{"formula": "reaction of Ge(OH)₃-OH with HCl in water that breaks the Ge-O bond", "case": "3 further explicit waters, etchant at 1 mol/L, its parts already together, associative path", "xc": "LC-ωPBE-D3(BJ)/SMD//B3LYP-D4", "remark": "this method missed its lab check; in ωB97M-V/SMD it lies below a neighboring minimum, so is no barrier from that side", "Gibbs free energy change from the isolated reactants to the second transition state (hydrogen transfer) at 25 °C [kJ mol⁻¹]": 17.3}
{"formula": "cleavage of the Zr-O bond in Zr(OH)₃-OSi(OH)₃ (a model cluster for Zr silicate) by aqueous H₃PO₄", "case": "3 further explicit waters, etchant at 1 mol/L, a path on which the metal first binds the new group", "xc": "LC-ωPBE-D3(BJ)/SMD//B3LYP-D4", "remark": "this method missed its lab check; in ωB97M-V/SMD it lies below a neighboring minimum, so is no barrier from that side; includes the metal's uptake of water; the metal may hold too few waters; forms with a further bridge, which can be much lower, were left out", "free energy of the second transition state (2 hydrogen transfers) with respect to the isolated reactants at 25 °C [kJ mol⁻¹]": -50.3}
{"formula": "In-P bond oxidation by H₂O₂ + H₃O⁺ (aqueous, In(OH)₂(H₂O)-PH₂ cluster as a model for InP)", "case": "3 further explicit waters, etchant at 1 mol/L, its parts already together, multistep oxidation", "xc": "ωB97M-V/C-PCM//B3LYP-D4", "remark": "this method missed its lab check; no saddle was found, so a constrained structure stands in for it; includes the metal's uptake of water; the metal may hold too few waters", "ΔG_TS2 relative to the free reactants (In-O bond forming, T = 25 °C) [kJ mol⁻¹]": -332.1}
{"formula": "aqueous cleavage of the B-O bond of [B(OH)F2-OSiH3]⁻ (a cluster model of borosilicate glass) by HF", "case": "3 further explicit waters, etchant at 1 mol/L, dissociative path", "xc": "ωB97M-V/SMD//B3LYP-D4", "remark": "this method missed its lab check; no saddle was found, so a constrained structure stands in for it", "ΔG_TS2 relative to the free reactants (B-F bond forming, T = 25 °C) [kJ mol⁻¹]": 73.4}
{"formula": "aqueous cleavage of the Si-N bond of Si(NH2)2(OH)-NHSiH3 (a cluster model of silicon nitride) by HO2⁻ (keeping its O-O bond)", "case": "3 further explicit waters, etchant at 1 mol/L, associative path", "xc": "ωB97M-V/C-PCM//B3LYP-D4", "remark": "this method missed its lab check; in ωB97M-V/SMD it lies below a neighboring minimum, so is no barrier from that side", "Gibbs free energy change from the isolated reactants to the second transition state (hydrogen transfer) at 25 °C [kJ mol⁻¹]": 38.7}
{"formula": "reaction [B(OH)F₂–F]⁻(aq) + H2O (B–F bond scission)", "case": "3 further explicit waters, in pure water, dissociative path", "xc": "PBE0-D3(BJ)/SMD//B3LYP-D4", "remark": "this method missed its lab check; no saddle was found, so a constrained structure stands in for it; in ωB97M-V/SMD it lies below a neighboring minimum, so is no barrier from that side", "ΔG(TS2, B–O formation + H transfer) vs. separated reactants at 25 °C [kJ mol⁻¹]": 78.3}
{"formula": "aqueous cleavage of the Si-H bond of Si(SiH3)3-H (a cluster model of silicon) by OH⁻ with N(CH3)4⁺", "case": "3 further explicit waters, etchant at 1 mol/L, its parts already together, associative path", "xc": "LC-ωPBE-D3(BJ)/SMD//B3LYP-D4", "remark": "this method missed its lab check; in ωB97M-V/SMD it lies below a neighboring minimum, so is no barrier from that side", "G_rel(TS2) at 25 °C (Si–H bond rupture, isolated reactants = 0) [kJ mol⁻¹]": 78.7}
{"formula": "the aqueous cleavage of the Si-H bond of Si(SiH3)3-H (a cluster model of silicon) by NH3", "case": "3 further explicit waters, etchant at 1 mol/L, direct path with no adduct", "xc": "ωB97M-V/SMD//B3LYP-D4", "remark": "this method missed its lab check; in ωB97M-V/SMD it lies below a neighboring minimum, so is no barrier from that side", "Gibbs free energy change from the isolated reactants to the second transition state (hydrogen transfer) at 25 °C [kJ mol⁻¹]": 156.8}
{"formula": "H₂PO₄⁻-promoted hydrolytic scission of the Si–N bond of the Si3N4 model cluster Si(NH₂)₂F-NHSiH₃ in water", "case": "3 further explicit waters, etchant at 1 mol/L, associative path", "xc": "LC-ωPBE-D3(BJ)/SMD//B3LYP-D4", "remark": "this method missed its lab check; in ωB97M-V/SMD it lies below a neighboring minimum, so is no barrier from that side", "Gibbs free energy change from the isolated reactants to the second transition state (hydrogen transfer) at 25 °C [kJ mol⁻¹]": 15.2, "ΔG‡ for H transfer via TS3 measured from the separated reactants at 25 °C [kJ mol⁻¹]": -7.8, "Gibbs energy of the sixth transition state relative to the separated reactants (H transfer, 25 °C) [kJ/mol]": -30.2}
{"formula": "aqueous cleavage of the Si-O bond of SiF3-OB(OH)3⁻ (a cluster model of borosilicate glass) by HF with H3O⁺", "case": "3 further explicit waters, etchant at 1 mol/L, its parts already together, associative path", "xc": "ωB97M-V/C-PCM//B3LYP-D4", "remark": "this method missed its lab check; in ωB97M-V/SMD it lies below a neighboring minimum, so is no barrier from that side", "Gibbs free energy change from the isolated reactants to the second transition state (hydrogen transfer) at 25 °C [kJ mol⁻¹]": -46.9}
{"formula": "aqueous reaction of H₃PO₄ with BF₂-OSi(OH)₃ (a model cluster for borosilicate glass) that breaks the B–O bond", "case": "3 further explicit waters, etchant at 1 mol/L, associative path", "xc": "LC-ωPBE-D3(BJ)/SMD//B3LYP-D4", "remark": "this method missed its lab check; in ωB97M-V/SMD it lies below a neighboring minimum, so is no barrier from that side", "free energy of the second transition state (2 hydrogen transfers) with respect to the isolated reactants at 25 °C [kJ mol⁻¹]": -19.5}
{"formula": "the aqueous cleavage of the Si-O bond of Si(OH)3-OAl(OH)2(H2O) (a cluster model of a silicate of Al) by HF", "case": "3 further explicit waters, etchant at 1 mol/L, associative path", "xc": "PBE0-D3(BJ)/SMD//B3LYP-D4", "remark": "this method missed its lab check; in ωB97M-V/SMD it lies below a neighboring minimum, so is no barrier from that side; includes the metal's uptake of water; the metal may hold too few waters; forms with a further bridge, which can be much lower, were left out", "free energy of the second transition state (2 hydrogen transfers) with respect to the isolated reactants at 25 °C [kJ mol⁻¹]": 21.2}
{"formula": "aqueous cleavage of the Si-O bond of Si(OH)2-O in the ring Si(OH)2O(SiH2O)4 (a cluster model of SiO2) by water (helped by H3PO4)", "case": "3 further explicit waters, etchant at 1 mol/L, associative path", "xc": "r2SCAN-D4/SMD//B3LYP-D4", "remark": "this method missed its lab check; in ωB97M-V/SMD it lies below a neighboring minimum, so is no barrier from that side", "Gibbs free energy change from the isolated reactants to the second transition state (hydrogen transfer) at 25 °C [kJ mol⁻¹]": 74.7}
{"formula": "H₂PO₄⁻-promoted hydrolytic scission of the Si–N bond of the Si3N4 model cluster Si(NH₂)₃-N(SiH₃)₂ in water", "case": "3 further explicit waters, etchant at 1 mol/L, associative path", "xc": "PBE0-D3(BJ)/SMD//B3LYP-D4", "remark": "this method missed its lab check; in ωB97M-V/SMD it lies below a neighboring minimum, so is no barrier from that side", "Gibbs free energy change from the isolated reactants to the second transition state (hydrogen transfer) at 25 °C [kJ mol⁻¹]": 2.0}
{"formula": "the aqueous oxidation of the Ge-H bond of Ge(GeH3)2F-H (a cluster model of germanium) by HO2⁻", "case": "3 further explicit waters, etchant at 1 mol/L, multistep oxidation", "xc": "ωB97M-V/C-PCM//B3LYP-D4", "remark": "this method missed its lab check; probably too high, as this functional overestimates saddles with a long O-O bond", "relative Gibbs energy of TS2 at 25 °C (forming H-O, breaking Ge-H and O-O, transferring H, separated reactants = 0) [kJ mol⁻¹]": 100.7}
{"formula": "aqueous cleavage of the Si-O bond of Si(OH)2-O in the ring Si(OH)2O(Si(OH)2O)3 (a cluster model of SiO2) by HF with H3O⁺", "case": "3 further explicit waters, etchant at 1 mol/L, its parts already together, associative path", "xc": "r2SCAN-D4/SMD//B3LYP-D4", "remark": "this method missed its lab check; in ωB97M-V/SMD it lies below a neighboring minimum, so is no barrier from that side", "Gibbs free energy change from the isolated reactants to the second transition state (hydrogen transfer) at 25 °C [kJ mol⁻¹]": 20.3, "ΔG(isolated reactants → Si–O cleavage TS4) at 25 °C [kJ mol⁻¹]": 32.3}